Relaxed structures from a DFT study of interstitial O near the interface of HfSiO4 on Si(001)

They can include metastable forms and reference structures, such as a clean host or a free molecule. Learned potentials proposed many of the starting structures, and made any amorphous part.

A periodic cell (H4Hf19O89Si123), relaxed in r2SCAN:
235
Lattice="10.8885 0 0 0 10.8885 0 -1.2979 0.0441 32.6726" pbc="T T T"
O 9.3 1.423 0.201
O 1.188 3.932 0.152
O 3.684 6.818 0.207
Si 0.263 5.256 0.397
Si 4.913 5.769 0.45
Si 5.676 10.252 0.414
Si 8.159 2.526 0.592
Si 7.472 8.652 0.639
Si 2.565 7.915 0.678
Si 10.375 0.325 0.76
Si 2.268 2.871 0.778
Si 6.51 1.27 1.735
Si 9.353 4.212 1.741
Si 6.495 6.89 1.828
Si 3.844 9.552 1.814
Si 3.87 4.144 1.892
Si 9.178 9.579 1.946
Si 1.102 6.747 2.045
Si 1.041 1.432 2.114
Si 5.213 2.692 3.139
Si 7.911 5.502 3.11
Si 10.573 8.182 3.234
Si 2.485 10.886 3.232
Si 7.843 0.066 3.29
Si 10.573 2.882 3.314
Si 5.117 8.18 3.261
Si 2.506 5.433 3.352
Si 6.579 4.088 4.498
Si 3.837 1.383 4.568
Si 9.231 1.436 4.612
Si 9.221 6.816 4.581
Si 1.102 9.526 4.574
Si 6.505 9.542 4.613
Si 1.105 4.113 4.69
Si 3.833 6.832 4.672
Si 10.625 0.038 5.915
Si 5.224 5.438 5.93
Si 5.154 0.032 5.966
Si 2.465 2.712 5.975
Si 7.882 2.781 5.967
Si 10.594 5.495 5.976
Si 2.435 8.194 5.982
Si 7.874 8.182 5.958
Si 1.099 1.35 7.322
Si 6.538 1.384 7.301
Si 3.846 4.09 7.289
Si 9.262 4.108 7.334
Si 1.081 6.833 7.323
Si 6.551 6.796 7.331
Si 3.811 9.548 7.33
Si 9.271 9.55 7.274
Si 7.899 0.012 8.641
Si 2.463 5.461 8.639
Si 2.446 0.011 8.71
Si -0.264 2.733 8.68
Si 5.182 2.746 8.669
Si 7.905 5.46 8.715
Si -0.279 8.204 8.667
Si 5.171 8.175 8.684
Si 3.844 1.381 10.023
Si 9.244 1.357 10.014
Si 1.131 4.098 10.008
Si 3.803 6.804 10.029
Si 9.277 6.839 10.036
Si 1.094 9.514 10.049
Si 6.563 9.534 10.02
Si 6.536 4.077 10.054
Si 5.202 0.022 11.381
Si 7.874 2.689 11.414
Si 2.507 2.771 11.387
Si -0.232 5.473 11.364
Si 5.163 5.459 11.402
Si 2.446 8.154 11.427
Si 7.903 8.179 11.416
Si -0.298 10.885 11.375
Si 1.12 1.366 12.625
Si 9.271 4.1 12.653
Si 3.858 9.538 12.712
Si 6.512 1.339 12.83
Si 3.857 4.106 12.813
Si 1.099 6.782 12.805
Si 6.517 6.816 12.753
Si 9.253 9.539 12.782
Si 2.459 0.034 14.004
Si -0.223 2.744 13.956
Si 7.878 5.387 14.048
Si -0.301 8.151 14.145
Si 5.191 8.223 14.147
Si 5.182 2.738 14.232
Si 2.493 5.462 14.203
Si 7.866 10.846 14.203
Si 9.315 1.423 15.302
Si 1.082 4.029 15.413
Si 9.108 6.817 15.418
Si 1.16 9.539 15.362
Si 3.692 1.387 15.478
Si 3.874 6.855 15.548
Si 6.628 4.064 15.573
Si 6.553 9.473 15.669
Si -0.128 0.147 16.592
Si -0.466 5.315 16.613
Si 5.637 5.854 16.723
Si 8.378 2.952 16.839
Si 2.737 8.524 16.813
Si 4.919 10.787 16.802
Si 2.022 2.424 16.901
Si 7.347 7.522 16.92
O 9.389 4.198 17.217
O 0.924 1.231 17.268
O 3.863 9.637 17.419
H 10.011 10.287 17.625
O 0.325 6.216 17.674
O 5.381 0.808 18.075
O 8.219 2.057 18.14
H 5.256 5.472 18.102
O 2.036 8.238 18.237
O 2.356 2.964 18.365
O 7.661 7.517 18.506
Hf 0.578 7.222 19.35
O 3.163 0.639 19.557
Si 4.79 1.001 19.578
O -0.327 0.494 19.823
O 9.902 8.595 19.786
O 4.187 7.74 19.9
O 9.853 5.915 20.035
Hf 3.204 9.428 19.95
Hf 8.838 1.739 20.053
Hf 1.53 2.112 20.074
O 5.097 2.46 20.17
O -0.085 3.288 20.209
O 4.358 5.069 20.189
O 7.501 0.389 20.294
O 1.985 6.316 20.304
O 1.251 9.235 20.309
Hf 8.252 7.297 20.428
O 5.197 10.53 20.433
O 8.351 3.701 20.462
Si -0.249 9.887 20.548
Si 3.579 6.423 20.659
Si 9.747 4.425 20.775
Si 4.288 3.654 20.977
O 2.748 3.21 21.089
O 7.594 9.005 21.274
Si 6.597 10.36 21.435
O 7.028 6.273 21.683
O 1.459 0.94 21.821
O 3.211 9.696 21.995
O -0.644 9.997 22.071
O 9.217 1.74 22.153
O 3.729 6.691 22.221
O -0.878 4.784 22.34
O 4.964 3.901 22.444
O 9.29 7.376 22.372
O 6.779 0.625 22.6
O 5.739 9.252 22.621
Si 2.691 0.24 22.669
O 3.885 1.268 22.903
Si 7.923 1.627 23.179
Hf 7.345 8.028 23.22
Si 9.673 6.07 23.282
Hf -0.183 0.532 23.442
Hf 6.495 5.087 23.416
Hf 4.145 8.204 23.431
O 7.14 3.019 23.518
O 1.853 10.643 23.941
O 5.729 6.992 23.967
Hf 4.827 2.54 24.114
O 8.238 5.876 24.06
O 8.75 0.841 24.339
O -0.006 6.302 24.298
O 2.277 7.756 24.288
O 0.388 2.016 24.66
O 7.87 9.065 24.718
O -0.216 10.068 25.031
O 5.725 1.138 25.1
O 3.236 3.075 25.175
O 5.594 4.438 25.184
Si 1.274 6.81 25.157
O 3.996 9.409 25.192
O 2.007 5.45 25.708
Hf 1.759 9.6 25.761
Hf 8.877 10.261 25.871
Si 0.506 1.669 26.224
Si 2.517 4.014 26.237
O 0.89 7.834 26.337
O 1.592 0.543 26.584
Si 6.03 1.058 26.67
Si 4.486 9.39 26.741
O 1.093 3.252 26.797
O 7.574 0.646 26.936
O -0.905 1.284 26.905
O 5.472 8.149 27.061
O 5.798 2.509 27.294
Hf 5.641 4.442 27.254
O 5.158 10.745 27.28
O 8.954 9.06 27.429
O 3.049 9.305 27.51
O 3.404 4.242 27.597
O 7.516 4.983 27.637
O 9.425 3.397 28.586
Hf 0.435 4.074 28.595
O 5.008 6.088 28.569
Si 5.629 7.601 28.61
Hf 8.673 1.149 28.659
Si 8.569 4.807 28.837
O -0.968 5.765 28.908
Si 8.357 8.894 28.921
O 3.251 0.82 29.047
O 7.214 7.707 29.013
O -0.604 0.422 29.43
O 1.039 2.513 29.445
O 7.815 10.322 29.392
O 5.443 3.831 29.476
O 1.565 5.46 29.646
O 4.712 8.506 29.565
Hf 3.21 9.797 29.661
Hf 3.655 4.72 29.846
O 1.481 8.715 29.808
O 7.428 2.102 29.86
O 9.665 8.458 29.877
Si 2.33 1.692 30.031
O 7.794 4.664 30.258
Hf 0.154 7.024 30.263
Si 6.718 3.419 30.379
O 3.14 2.977 30.628
Hf 0.109 10.114 30.704
O 1.704 0.438 30.924
O 4.002 10.246 31.542
O 4.086 5.45 31.626
O -0.932 6.059 31.66
O 6.255 3.263 31.933
O 0.456 8.302 32.005
H 6.629 8.287 31.957
O -0.982 10.603 32.26
H 1.607 2.139 32.386

A periodic cell (H4Hf19O89Si123), relaxed in r2SCAN:
235
Lattice="10.8885 0 0 0 10.8885 0 -1.2979 0.0441 32.6726" pbc="T T T"
O 1.144 3.947 0.084
O 3.575 6.854 0.095
O 9.181 1.47 0.205
Si 0.236 5.275 0.419
Si 4.772 5.762 0.419
Si 5.563 10.314 0.471
Si 8.052 2.581 0.609
Si 7.363 8.688 0.596
Si 10.301 0.388 0.689
Si 2.228 2.889 0.728
Si 2.526 7.976 0.703
Si 9.302 4.234 1.72
Si 6.441 1.297 1.76
Si 6.4 6.892 1.765
Si 3.78 4.164 1.899
Si 3.806 9.55 1.882
Si 9.132 9.59 1.853
Si 1.078 6.763 2.046
Si 0.993 1.439 2.054
Si 5.134 2.71 3.143
Si 7.84 5.519 3.068
Si 2.412 0.013 3.229
Si 10.505 8.192 3.191
Si 7.808 0.054 3.254
Si 10.528 2.882 3.279
Si 5.085 8.158 3.275
Si 2.447 5.442 3.374
Si 6.522 4.101 4.472
Si 9.153 6.828 4.542
Si 1.028 9.528 4.546
Si 3.765 1.391 4.562
Si 9.185 1.433 4.576
Si 6.469 9.539 4.595
Si 1.038 4.109 4.678
Si 3.786 6.824 4.678
Si 5.1 0.023 5.939
Si 10.562 0.032 5.898
Si 7.825 2.772 5.928
Si 5.174 5.426 5.928
Si 10.523 5.494 5.946
Si 7.823 8.174 5.948
Si 2.399 2.71 5.972
Si 2.371 8.194 5.955
Si 1.036 1.337 7.307
Si 6.482 1.377 7.271
Si 3.791 4.079 7.279
Si 9.197 4.097 7.302
Si 1.02 6.826 7.291
Si 6.498 6.786 7.318
Si 3.748 9.542 7.303
Si 9.217 9.54 7.26
Si 2.404 5.454 8.615
Si -0.334 8.183 8.65
Si 7.838 10.887 8.619
Si -0.333 2.717 8.656
Si 5.129 2.726 8.653
Si 7.846 5.435 8.699
Si 5.105 8.16 8.658
Si 2.384 10.88 8.691
Si 9.181 1.337 9.994
Si 3.785 1.358 9.995
Si 1.067 4.084 9.969
Si 6.48 4.054 10.041
Si 3.746 6.787 10.011
Si 9.222 6.809 10.012
Si 1.037 9.486 10.032
Si 6.499 9.513 9.989
Si 2.445 2.755 11.343
Si -0.291 5.437 11.346
Si 7.816 2.66 11.406
Si 5.107 5.436 11.39
Si 2.39 8.127 11.417
Si 7.833 8.139 11.38
Si -0.367 10.847 11.353
Si 5.14 10.882 11.356
Si 1.066 1.341 12.567
Si 9.22 4.064 12.645
Si 6.473 6.779 12.746
Si 3.814 9.504 12.694
Si 9.17 9.491 12.745
Si 6.446 1.304 12.807
Si 3.791 4.076 12.778
Si 1.043 6.737 12.782
Si -0.277 2.678 13.935
Si 2.411 0.029 13.954
Si 7.834 5.342 14.062
Si -0.375 8.101 14.099
Si 5.142 8.183 14.143
Si 5.116 2.713 14.201
Si 2.439 5.416 14.191
Si 7.774 10.777 14.176
Si 9.245 1.332 15.242
Si 1.093 9.514 15.239
Si 3.651 1.357 15.449
Si 1.053 3.939 15.382
Si 9.086 6.765 15.431
Si 3.823 6.812 15.527
Si 6.559 4.004 15.566
Si 6.479 9.431 15.691
Si -0.187 0.068 16.532
Si -0.53 5.16 16.583
Si 5.588 5.814 16.727
Si 2.614 8.492 16.712
Si 8.296 2.804 16.813
Si 4.803 10.74 16.833
Si 1.982 2.335 16.907
Si 7.326 7.479 16.934
O 9.273 4.078 17.126
O 0.85 1.172 17.172
O 3.68 9.625 17.292
H 9.975 10.223 17.596
O 0.296 5.825 17.755
O 1.652 8.06 17.894
O 5.237 0.729 18.146
O 8.253 1.917 18.131
H 5.201 5.39 18.093
O 2.368 2.756 18.4
O 7.716 7.496 18.504
Hf 0.634 7.046 19.244
O 4.104 7.698 19.42
Si 4.758 0.959 19.686
O 3.175 0.513 19.845
O 10.078 8.51 19.797
O -0.121 0.391 19.873
Hf 8.97 1.624 20.03
O 9.858 5.804 20.033
Hf 1.607 2.038 20.189
O -0.028 3.201 20.229
O 2.067 6.121 20.155
O 7.627 0.286 20.282
O 5.101 2.427 20.26
O 1.506 9.13 20.3
O 4.491 5.108 20.405
Si 3.628 6.479 20.402
Hf 8.362 7.241 20.413
O 8.415 3.537 20.465
Hf 3.468 9.297 20.516
Si 0 9.76 20.526
O 5.299 10.516 20.541
Si 9.778 4.324 20.784
O 2.793 3.233 21.145
Si 4.347 3.637 21.126
O 7.669 8.934 21.305
Si 6.744 10.328 21.468
O 7.164 6.18 21.628
O 3.638 7.428 21.749
O 1.467 1.028 22.075
O 9.39 1.528 22.132
O -0.366 9.826 22.087
O -0.856 4.713 22.345
O 9.392 7.336 22.334
O 3.245 9.916 22.43
O 6.972 0.557 22.624
O 5.012 3.869 22.599
O 5.787 9.216 22.643
Si 2.724 0.474 23.005
O 3.929 1.468 23.115
Si 8.08 1.592 23.196
Hf 7.372 7.897 23.182
O 7.6 3.125 23.319
Si 9.754 6.041 23.255
Hf -0.137 0.317 23.419
Hf 6.695 4.902 23.37
Hf 4.215 8.239 23.541
O 5.684 6.87 23.809
O 8.326 5.939 24.065
O 2.128 8.085 24.056
O 0.14 6.221 24.21
O 1.865 0.203 24.357
O 8.961 0.868 24.38
Hf 4.655 2.712 24.513
O 7.921 8.993 24.629
O 6.145 1.403 24.91
Si 1.397 6.926 24.937
O -0.174 9.946 25.009
O 2.874 3.371 25.18
O 5.823 4.402 25.158
O 2.599 5.895 25.277
O 4.006 9.276 25.29
Hf 1.759 9.52 25.876
Hf 8.853 10.156 25.87
Si 2.603 4.561 26.212
O 0.998 7.745 26.271
Si 6.06 1.242 26.53
O 4.784 2.445 26.588
Si 4.577 9.446 26.814
O 7.399 0.226 26.873
O 9.748 1.171 26.908
O 5.031 0.053 27.027
O 1.142 4.511 26.951
Hf 5.796 4.114 27.229
O 5.625 8.286 27.24
O 6.934 2.429 27.44
O 3.707 4.733 27.445
O 9.03 8.97 27.443
O 1.07 10.606 27.394
O 3.172 9.28 27.619
Si 0.091 0.856 27.847
O 7.539 5.026 27.776
O 1.067 2.112 28.302
Hf 8.229 1.205 28.56
Hf 0.563 4.22 28.74
O 9.532 3.402 28.753
Si 5.731 7.87 28.833
Si 8.613 4.783 28.944
Si 8.425 8.924 28.93
O 3.533 0.998 29.06
O -0.931 5.781 29.067
O 4.938 6.494 29.101
O -0.717 0.495 29.233
O 7.317 7.75 29.184
O 5.342 3.842 29.445
O 7.802 10.326 29.393
Si 2.24 1.798 29.487
O 1.628 5.814 29.646
Hf 3.682 5.105 29.67
O 4.967 9.007 29.682
Hf 3.261 9.964 29.686
O 2.311 3.385 29.861
O -1.136 8.605 29.893
O 1.543 8.846 29.94
O 7.28 2.074 30.053
O 7.753 4.636 30.337
Si 6.607 3.459 30.437
Hf 0.19 7.116 30.357
O 1.538 0.712 30.491
Hf 0.099 10.188 30.676
O 3.907 5.284 31.633
O 3.701 10.415 31.649
O -0.92 6.168 31.731
H 6.5 8.327 31.908
O 6.087 3.342 31.98
O 0.386 8.518 32.084
O -1.048 10.858 32.088
H 1.62 2.21 32.314

A periodic cell (H4Hf19O89Si123), relaxed in HSE06:
235
Lattice="10.8885 0 0 0 10.8885 0 -1.2979 0.0441 32.6726" pbc="T T T"
O 1.204 3.937 0.104
O 3.602 6.817 0.092
O 9.256 1.436 0.172
Si 4.834 5.776 0.45
Si 0.263 5.231 0.481
Si 5.635 10.251 0.466
Si 8.117 2.511 0.646
Si 10.358 0.353 0.711
Si 2.565 7.929 0.743
Si 7.437 8.661 0.65
Si 2.284 2.887 0.772
Si 9.338 4.19 1.75
Si 6.491 1.246 1.775
Si 6.458 6.878 1.808
Si 3.853 4.155 1.917
Si 3.855 9.532 1.873
Si 9.196 9.578 1.903
Si 1.048 1.416 2.068
Si 1.115 6.735 2.079
Si 7.895 5.495 3.1
Si 5.2 2.689 3.16
Si 10.565 8.179 3.236
Si 2.476 10.887 3.244
Si 7.861 0.034 3.291
Si 10.586 2.853 3.304
Si 5.133 8.153 3.295
Si 2.515 5.433 3.398
Si 6.57 4.091 4.505
Si 3.814 1.39 4.584
Si 9.229 1.432 4.612
Si 9.197 6.823 4.575
Si 1.087 9.529 4.58
Si 6.507 9.538 4.629
Si 1.088 4.107 4.695
Si 3.829 6.832 4.709
Si 10.618 0.038 5.921
Si 5.224 5.431 5.947
Si 5.151 0.028 5.964
Si 2.45 2.713 5.987
Si 7.882 2.775 5.96
Si 10.581 5.495 5.965
Si 2.428 8.201 5.993
Si 7.869 8.173 5.97
Si 1.078 1.36 7.338
Si 6.521 1.398 7.303
Si 3.827 4.098 7.301
Si 9.243 4.12 7.336
Si 1.056 6.841 7.324
Si 6.535 6.804 7.349
Si 3.792 9.565 7.345
Si 9.256 9.558 7.282
Si 7.886 0.02 8.636
Si 2.445 5.469 8.635
Si 2.434 0.02 8.716
Si -0.283 2.743 8.681
Si 5.173 2.751 8.667
Si 7.894 5.462 8.719
Si -0.29 8.209 8.666
Si 5.155 8.181 8.687
Si 3.825 1.404 10.028
Si 9.216 1.375 10.019
Si 1.108 4.115 10.013
Si 3.771 6.82 10.035
Si 9.255 6.856 10.041
Si 6.544 9.552 10.024
Si 6.511 4.096 10.061
Si 1.064 9.531 10.055
Si 5.186 0.039 11.37
Si 7.849 2.702 11.409
Si 2.493 2.785 11.376
Si -0.251 5.489 11.357
Si 5.139 5.475 11.396
Si 2.421 8.168 11.421
Si 7.887 8.194 11.411
Si -0.32 10.899 11.368
Si 1.1 1.385 12.619
Si 9.246 4.119 12.645
Si 3.832 9.561 12.702
Si 6.485 1.357 12.833
Si 3.829 4.126 12.815
Si 1.068 6.805 12.808
Si 6.492 6.835 12.75
Si 9.228 9.563 12.788
Si -0.236 2.761 13.914
Si 2.442 0.046 13.983
Si 7.851 5.404 14.021
Si -0.324 8.175 14.141
Si 5.168 8.251 14.123
Si 5.152 2.75 14.223
Si 2.468 5.479 14.187
Si 7.841 10.865 14.196
Si 9.306 1.453 15.277
Si 1.05 4.044 15.398
Si 9.082 6.828 15.406
Si 1.151 9.565 15.37
Si 3.664 1.387 15.485
Si 3.857 6.879 15.526
Si 6.605 4.078 15.554
Si 6.513 9.496 15.671
Si -0.132 0.192 16.568
Si -0.505 5.312 16.559
Si 5.624 5.881 16.685
Si 8.355 2.973 16.782
Si 2.733 8.534 16.799
Si 4.887 10.796 16.808
Si 2.002 2.445 16.86
Si 7.32 7.546 16.866
O 9.357 4.211 17.213
O 0.899 1.266 17.321
O 3.836 9.649 17.502
H 9.992 10.334 17.596
O 0.295 6.195 17.657
O 5.338 0.824 18.096
O 8.203 2.073 18.101
H 5.243 5.521 18.072
O 2.346 2.98 18.344
O 2.066 8.212 18.257
O 7.632 7.535 18.476
Hf 0.57 7.183 19.289
O 3.139 0.656 19.607
Si 4.768 1.012 19.593
O -0.351 0.463 19.832
O 9.897 8.567 19.772
Hf 3.181 9.428 19.872
Hf 8.811 1.742 19.963
Hf 1.512 2.118 19.974
O 9.804 5.894 20.005
O -0.136 3.262 20.148
O 4.131 7.743 20.069
O 5.069 2.46 20.212
O 4.313 5.063 20.24
O 7.484 0.397 20.285
O 1.927 6.271 20.306
Hf 8.227 7.289 20.347
O 1.25 9.237 20.3
O 5.182 10.541 20.45
O 8.313 3.661 20.461
Si -0.248 9.856 20.495
Si 9.709 4.4 20.721
Si 3.494 6.385 20.719
Si 4.231 3.637 21.003
O 2.692 3.187 21.074
O 7.573 8.985 21.248
Si 6.603 10.357 21.409
O 7.022 6.245 21.653
O 1.388 0.974 21.87
O 3.147 9.769 22.031
O 9.287 1.675 22.125
O -0.622 9.922 22.059
O 9.967 4.743 22.293
O 3.592 6.602 22.298
O 9.262 7.361 22.34
O 4.89 3.899 22.482
O 6.902 0.53 22.636
O 5.712 9.232 22.587
Si 2.668 0.315 22.69
O 3.885 1.32 22.877
Si 7.977 1.637 23.145
Si 9.633 6.038 23.214
Hf 7.32 8.004 23.175
Hf -0.194 0.418 23.303
Hf 6.492 5.062 23.313
Hf 4.097 8.211 23.316
O 7.207 3.043 23.382
O 5.711 6.959 23.888
O 8.223 5.865 24.03
O 2.037 8.057 23.995
O 1.844 0.046 24.071
Hf 4.769 2.544 24.17
O 0.011 6.219 24.182
O 8.885 0.97 24.359
O 7.878 9.089 24.66
Si 1.285 6.909 24.867
O -0.221 10.068 24.948
O 5.926 1.216 25.006
O 2.854 3.362 25.06
O 5.626 4.35 25.177
O 2.417 5.8 25.247
O 3.954 9.201 25.177
O 3.454 2.188 25.683
Hf 1.741 9.503 25.712
Hf 8.871 10.274 25.809
Si 2.504 4.532 26.219
O 0.913 7.769 26.178
Si 5.993 1.05 26.584
Si 4.509 9.291 26.703
O 7.466 0.509 26.992
O 9.811 1.183 26.979
O 1.08 4.327 26.955
O 5.642 8.201 27.085
O 5.008 10.775 27.05
Hf 5.755 4.387 27.205
O 1.189 10.656 27.225
O 5.856 2.463 27.32
O 3.623 4.565 27.392
O 9.018 9.127 27.423
O 3.151 9.128 27.544
O 7.653 4.768 27.74
Si 0.196 0.795 27.835
O 1.126 2.029 28.412
O 5.171 6.144 28.633
Si 5.79 7.653 28.628
Hf 8.406 1.076 28.711
Hf 0.606 4.103 28.803
O 9.578 3.229 28.887
Si 8.489 8.867 28.915
Si 8.66 4.618 28.992
O 7.374 7.677 29.003
O 3.543 0.845 29.091
O -0.9 5.617 29.089
O -0.586 0.312 29.204
O 5.278 3.801 29.546
O 7.875 10.24 29.498
Si 2.311 1.695 29.584
O 4.896 8.555 29.605
Hf 3.705 5.035 29.721
O 1.644 5.714 29.651
Hf 3.35 9.781 29.69
O 7.207 2.061 29.849
O -1.076 8.492 29.846
O 2.42 3.308 29.892
O 1.616 8.781 29.951
O 7.734 4.557 30.329
Si 6.573 3.398 30.446
Hf 0.2 7.019 30.425
O 1.575 0.672 30.613
Hf 0.191 10.102 30.759
O 3.982 5.385 31.603
O 3.854 10.262 31.591
O -0.92 6.099 31.751
O 6.134 3.213 31.982
H 6.566 8.302 31.956
O 0.42 8.432 32.082
O -1.031 10.794 32.076
H 1.679 2.231 32.344

A periodic cell (H4Hf19O89Si123), relaxed in HSE06:
235
Lattice="10.8885 0 0 0 10.8885 0 -1.2979 0.0441 32.6726" pbc="T T T"
O 1.203 3.939 0.105
O 3.602 6.818 0.093
O 9.255 1.437 0.172
Si 0.262 5.233 0.482
Si 4.833 5.776 0.451
Si 5.634 10.253 0.466
Si 8.116 2.512 0.647
Si 10.358 0.354 0.712
Si 2.564 7.93 0.744
Si 7.435 8.662 0.651
Si 2.283 2.888 0.773
Si 6.491 1.247 1.776
Si 9.337 4.191 1.75
Si 6.457 6.879 1.809
Si 3.852 4.156 1.918
Si 3.855 9.533 1.874
Si 9.195 9.579 1.903
Si 1.047 1.417 2.068
Si 1.115 6.736 2.08
Si 7.894 5.496 3.101
Si 5.199 2.691 3.16
Si 10.564 8.18 3.236
Si 2.475 10.888 3.245
Si 7.86 0.036 3.292
Si 10.585 2.854 3.305
Si 5.133 8.154 3.295
Si 2.515 5.434 3.399
Si 6.569 4.092 4.506
Si 3.813 1.392 4.585
Si 9.229 1.433 4.612
Si 9.196 6.824 4.575
Si 1.086 9.53 4.58
Si 6.506 9.539 4.629
Si 1.087 4.109 4.696
Si 3.829 6.834 4.71
Si 10.618 0.039 5.922
Si 5.224 5.433 5.948
Si 5.15 0.03 5.965
Si 2.449 2.715 5.987
Si 7.881 2.776 5.961
Si 10.58 5.496 5.966
Si 2.427 8.203 5.994
Si 7.868 8.175 5.971
Si 1.078 1.361 7.339
Si 6.52 1.399 7.303
Si 3.826 4.1 7.301
Si 9.242 4.122 7.337
Si 1.055 6.843 7.324
Si 6.534 6.805 7.349
Si 3.792 9.567 7.345
Si 9.255 9.559 7.282
Si 7.885 0.021 8.636
Si 2.445 5.471 8.636
Si 2.433 0.022 8.716
Si -0.284 2.744 8.681
Si 5.173 2.753 8.667
Si 7.894 5.463 8.72
Si -0.291 8.21 8.666
Si 5.154 8.182 8.687
Si 3.824 1.406 10.028
Si 9.215 1.376 10.019
Si 1.107 4.117 10.013
Si 3.771 6.821 10.035
Si 9.255 6.857 10.041
Si 6.543 9.553 10.025
Si 6.51 4.097 10.062
Si 1.063 9.532 10.055
Si 5.185 0.04 11.37
Si 7.848 2.703 11.409
Si 2.492 2.786 11.377
Si -0.252 5.491 11.357
Si 5.139 5.476 11.396
Si 2.42 8.17 11.421
Si 7.886 8.195 11.412
Si -0.32 10.9 11.368
Si 1.099 1.386 12.619
Si 9.245 4.12 12.646
Si 3.831 9.563 12.702
Si 6.485 1.358 12.833
Si 3.829 4.127 12.815
Si 1.068 6.806 12.809
Si 6.492 6.836 12.751
Si 9.227 9.564 12.789
Si -0.237 2.762 13.914
Si 2.442 0.048 13.983
Si 7.85 5.405 14.022
Si -0.324 8.176 14.142
Si 5.167 8.252 14.123
Si 5.152 2.751 14.223
Si 2.467 5.48 14.188
Si 7.841 10.866 14.197
Si 9.306 1.454 15.278
Si 1.05 4.045 15.399
Si 9.081 6.829 15.406
Si 1.151 9.566 15.37
Si 3.664 1.388 15.485
Si 3.856 6.88 15.526
Si 6.605 4.079 15.554
Si 6.513 9.497 15.671
Si -0.132 0.193 16.569
Si -0.505 5.313 16.559
Si 5.624 5.882 16.685
Si 8.355 2.974 16.782
Si 2.733 8.534 16.799
Si 4.887 10.797 16.809
Si 2.002 2.446 16.86
Si 7.32 7.547 16.866
O 9.357 4.212 17.213
O 0.899 1.267 17.322
O 3.836 9.65 17.502
H 9.993 10.335 17.596
O 0.296 6.195 17.657
O 5.338 0.824 18.096
O 8.203 2.074 18.101
H 5.243 5.523 18.072
O 2.347 2.981 18.344
O 2.066 8.213 18.257
O 7.632 7.535 18.477
Hf 0.57 7.183 19.289
O 3.139 0.656 19.608
Si 4.768 1.012 19.593
O -0.351 0.463 19.832
O 9.897 8.567 19.772
Hf 3.181 9.428 19.872
Hf 8.811 1.742 19.963
Hf 1.512 2.118 19.974
O 9.804 5.894 20.005
O -0.136 3.262 20.148
O 4.131 7.743 20.069
O 5.069 2.461 20.213
O 4.313 5.063 20.24
O 7.484 0.398 20.286
O 1.927 6.271 20.306
Hf 8.227 7.289 20.347
O 1.25 9.238 20.3
O 5.182 10.541 20.45
O 8.313 3.661 20.461
Si -0.248 9.856 20.495
Si 9.709 4.4 20.721
Si 3.494 6.385 20.719
Si 4.231 3.637 21.003
O 2.692 3.188 21.074
O 7.573 8.985 21.248
Si 6.603 10.357 21.409
O 7.022 6.245 21.653
O 1.388 0.974 21.87
O 3.147 9.769 22.032
O 9.287 1.676 22.126
O -0.623 9.922 22.059
O 9.967 4.743 22.292
O 3.592 6.602 22.298
O 9.262 7.361 22.34
O 4.89 3.9 22.482
O 6.902 0.529 22.637
O 5.712 9.232 22.587
Si 2.668 0.316 22.69
O 3.885 1.32 22.877
Si 7.977 1.637 23.145
Si 9.634 6.038 23.214
Hf 7.32 8.005 23.175
Hf -0.194 0.419 23.303
Hf 6.492 5.062 23.313
Hf 4.097 8.211 23.317
O 7.206 3.042 23.383
O 5.711 6.96 23.889
O 8.223 5.865 24.03
O 2.037 8.057 23.996
O 1.844 0.046 24.071
Hf 4.77 2.545 24.17
O 0.011 6.219 24.182
O 8.885 0.971 24.359
O 7.878 9.089 24.66
Si 1.285 6.91 24.867
O -0.221 10.068 24.947
O 5.926 1.217 25.006
O 2.853 3.362 25.06
O 5.626 4.351 25.177
O 2.418 5.8 25.247
O 3.954 9.201 25.177
O 3.455 2.189 25.684
Hf 1.741 9.503 25.713
Hf 8.872 10.275 25.81
Si 2.503 4.532 26.219
O 0.912 7.769 26.178
Si 5.993 1.05 26.585
Si 4.509 9.291 26.703
O 7.467 0.51 26.992
O 9.811 1.184 26.978
O 1.08 4.328 26.955
O 5.641 8.2 27.085
O 5.01 10.774 27.051
Hf 5.755 4.387 27.206
O 1.189 10.657 27.225
O 5.856 2.463 27.321
O 3.623 4.566 27.392
O 9.018 9.128 27.423
O 3.15 9.128 27.544
O 7.653 4.768 27.74
Si 0.196 0.795 27.835
O 1.126 2.03 28.412
O 5.17 6.144 28.634
Si 5.789 7.653 28.629
Hf 8.406 1.077 28.711
Hf 0.606 4.104 28.803
O 9.578 3.229 28.887
Si 8.489 8.868 28.916
Si 8.66 4.618 28.992
O 7.373 7.678 29.004
O 3.543 0.845 29.091
O -0.901 5.617 29.089
O -0.586 0.313 29.204
O 5.278 3.801 29.547
O 7.875 10.241 29.498
Si 2.311 1.695 29.584
O 4.896 8.556 29.605
Hf 3.704 5.035 29.722
O 1.643 5.715 29.651
Hf 3.35 9.781 29.691
O 7.206 2.062 29.849
O -1.077 8.492 29.847
O 2.42 3.309 29.893
O 1.614 8.782 29.951
O 7.734 4.557 30.329
Si 6.572 3.398 30.446
Hf 0.199 7.02 30.425
O 1.574 0.672 30.613
Hf 0.19 10.103 30.759
O 3.981 5.385 31.604
O 3.853 10.262 31.591
O -0.921 6.101 31.751
O 6.133 3.214 31.982
H 6.564 8.304 31.957
O 0.42 8.433 32.082
O -1.032 10.795 32.076
H 1.677 2.232 32.345
